DFT results

Q: What does PBEsol on r2SCAN geometries give for Zr_Ga at the (10-10) IDB* inversion domain boundary in gallium mononitride (P63mc, hexagonal) (net charge +1 e) (remark: not checked against measurements)?
A: The segregation energy at the site closest to the fault plane (negative = bound) is -0.080 eV and the segregation energy at the lowest-energy site near the fault (negative = bound) is -0.076 eV.

Task: estimate the r2SCAN result for an O atom (bonded to 3 In and 1 Zn; 2.77 Å from the defect) at an O vacancy holding two H (charge 0; as two H on metals; the missing O was bonded to 2 In and 2 Zn; nearest metals Zn at 1.9 Å, In at 2.2 Å, Zn at 2.5 Å, In at 2.5 Å and Zn at 3.0 Å) in amorphous InGaZnO_x (In/Ga/Zn molar ratio 3/1/1) (remark: such values missed their lab check; a learned potential made the glass).
Answer: ¹⁷O quadrupolar coupling constant C_Q 2.20 MHz and electric field gradient asymmetry parameter 0.60

Task: estimate the RPBE//rev-vdW-DF2 result for the reaction CCHCHCHO* → CCHCCHO* + H* on Mo(321) (remark: not checked against measurements).
Answer: ΔE_rxn (species adsorbed separately) -0.75 eV

Q: What does RPBE on rescaled r2SCAN geometries give for a freestanding NW (wire axis ∥ [110], D = 0.47 nm) of nickel monoaluminide (Pm-3m, cubic) (6-atom Al3Ni3 repeat unit, axial transport at 300 K) (remark: not checked against measurements; functionals differ widely on its moments; its moments gain little, and may vanish with more k-points)?
A: The ballistic conductance is 3.79 G₀, the specific ballistic conductance G_b/A is 1.63 ×10¹⁵ S/m², the Sharvin conductance per unit area relative to the bulk value is 1.63 and the electrical conductivity normalized to the bulk value for the same constant relaxation time is 1.54.

Task: estimate the ωB97M-V//r2SCAN+rVV10 result for the reaction O-H* + O-Ru(EtCp)* → (O)2Ru* + EtCpH (later ligand exchange; following O-H* + Ru(EtCp)(dmpd) → O-Ru(EtCp)* + Hdmpd; the grafted Ru is bonded to one O and one OH of the surface; dmpd = 2,4-dimethylpentadienyl) on a-SiO2 with 4.1 OH/nm² (1.45 nm² surface cell) (remark: r2SCAN+rVV10 missed its lab check on barriers; a spin crossing wasn't calculated; may be largely strain; one patch of a glass that a learned potential made).
Answer: activation energy 1.25 eV, barrier for the back reaction of the adsorbed products 0.30 eV and ΔE‡_overall, largest rise from any state to a subsequent one, desorption step included 3.93 eV

Task: estimate the ωB97M-V//r2SCAN+rVV10 result for CH2 adsorbed at the hydroxylated (001) surface of anatase TiO2, with a terminal OH density of 4.7 nm⁻² (molecular adsorption, coverage 0.78 nm⁻²) (remark: not checked against measurements; the real surface's reconstruction is left out; at best metastable, as a reacted form is lower in r2SCAN+rVV10).
Answer: binding energy to the surface (negative if bound) -2.66 eV

Task: estimate the PBEsol + Boltzmann transport result for Si-terminated MnP-type IrSi(101) with a flat, clean surface (cut with its top layer 0.52 Å above the next (Si) layer, termination variant 1, primitive surface cell) (remark: the same calculation in r2SCAN missed its lab check on pure metals).
Answer: 1 − p, with p the Fuchs specularity parameter (0 for specular reflection) 0.741, thickness-normalized surface resistivity contribution, Δρ·t per surface, thick film, current-direction average 23.62 μΩ cm nm, dρ/d(1/t) per surface in the thick-film limit, J ∥ [010] 0.39 μΩ cm nm, dρ/d(1/t) per surface in the thick-film limit, J ∥ [10-1] 47.16 μΩ cm nm, 1 - p, unrelaxed (0 for a specular surface) 0.687 and excess resistivity × film thickness per surface, thick-film limit, assuming completely diffuse surface scattering 31.89 μΩ cm nm

Q: What does r2SCAN+rVV10 give for ZrO2 (polar orthorhombic, No. 29) doped with Sc and Ta on 12.5% and 12.5% of the cation sites respectively (fully relaxed Zr24Sc4Ta4O64 supercell, one special quasi-random structure)?
A: The tr(ε^S)/3 (static, relative) is 25.3, the κ along the long axis a (static, fixed strain) is 21.9, the static relative permittivity ε_r along the b axis at constant strain is 27.3 and the static dielectric constant parallel to the polarization axis c at constant strain is 26.9.

Task: estimate the one-shot HSE06 on r2SCAN+rVV10 orbitals and geometries result for an M-phase (P21/c) ZrO2 (011) film with 8 layers of metal ions and vacuum on both sides (O → 2 F substitution, 2 per 38 Å² on each side) (remark: not checked against measurements; the k-mesh can miss a band edge).
Answer: average ionization potential of the two surfaces 10.35 eV, EA (average of both surfaces) 4.87 eV and calculated E_gap (counting any surface states) 5.5 eV

Q: What does RPBE//rev-vdW-DF2 give for AlH2(CH3) adsorbed on the Al/Ir-terminated IrAl(110) surface (remark: the same calculation in rev-vdW-DF2 missed its lab check on binding energies; a bond is so stretched that an adsorbate may be little more than its pieces)?
A: The harmonic Gibbs free energy of adsorption at 10 Pa and 200 °C is -2.01 eV, the harmonic Gibbs free energy of adsorption at 10 Pa and 300 °C is -1.76 eV and the harmonic Gibbs free energy of adsorption at 10 Pa and 400 °C is -1.52 eV.

Q: What does harmonic transition-state theory on RPBE//rev-vdW-DF2 give for CHC* dissociation to C2* and H* on NiSi(010) with mixed Ni/Si termination (indexed with b < a < c) (remark: the surface itself rearranges)?
A: The lg(k_fwd/s⁻¹) at 200 °C is 3.0, the lg(k_fwd/s⁻¹) at 300 °C is 4.8, the lg(k_fwd/s⁻¹) at 400 °C is 6.2 and the log10 k_b (s⁻¹ per site, unit coverages) at 300 °C is 7.4.

Q: What does HSE06 give for free-standing InSe monolayer with Sn at the Se site (remark: such values missed their lab check)?
A: The trap level E_t − E_v (-/2-) is 2.41 eV, the trap depth E_c − E_t (-/2-) is -0.14 eV and the charge-state transition energy E(-1/-2) on the absolute vacuum scale is -4.02 eV.

Task: estimate the optB88-vdW//rev-vdW-DF2 result for the elementary step CH3NH2* + * → CH2NH2* + H* on Co(0001) (remark: the same calculation in rev-vdW-DF2 missed its lab check).
Answer: energy barrier for the surface reaction from the adsorbed initial state 1.03 eV and transition-state energy relative to the gas-phase reactant -0.06 eV

Task: estimate the r2SCAN+rVV10 result for GaN (wurtzite), In content 8.33% of cation sites (fully relaxed Ga44In4N48 supercell, one special quasi-random structure).
Answer: average Bader charge of Ga 1.67 e, average Bader charge of In 1.58 e and average Bader charge of N -1.66 e

Q: What does r2SCAN+rVV10 give for Hf0.5Zr0.5O2 + 6.25 at.% Ge (cation basis), orthorhombic Pbca, antipolar (in-plane cell vectors of the polar phase's (001) plane scaled by -1% biaxial strain, own orientation of lowest energy, one special quasi-random Hf15Zr15Ge2O64 cell)?
A: The ECN(O) is 3.4 and the average bond length of O is 2.119 angstrom.

Q: What does optB88-vdW//rev-vdW-DF2 give for NH3* dissociation into NH2* and H* on the Si-terminated C49-TiSi2(021) surface (a < c < b) (remark: not checked against measurements)?
A: The ΔE_rxn (species adsorbed separately) is -1.04 eV.